r2SCAN+rVV10 predicts that a freestanding (001)-oriented monoclinic HfO₂ (P21/c) thin film with a thickness of 6 cation layers (2×1 cell, bare, 2 In on Hf sites and 1 O vacancy per 53 Å² cell, dopants in the middle layers) (remark: not checked against measurements) has an average effective coordination number (ECN) of indium atoms of 5.6, a ⟨d_bond⟩ of In of 2.150 Å, a ⟨q_Bader⟩ of In of 1.94 e, a shortest In–In distance of 3.87 Å, a distance from the O vacancy to the nearest In atom of 2.12 Å and a change in bond vectors far from the dopant atoms (mean) of 0.04 Å.

r2SCAN+rVV10 gives a free-standing (10-10) film of 6 cation layers cut from wurtzite (P63mc) GaN (2×1 cell, bare, doped with 1 In for Ga per 33 Å² cell, dopants in the second cation layer) (remark: not checked against measurements) an average effective coordination number (ECN) of indium atoms of 3.9, a ⟨d_bond⟩ of In of 2.125 Å, a ⟨q_Bader⟩ of In of 1.54 e and a change in bond vectors far from the dopant atoms (mean) of 0.00 Å.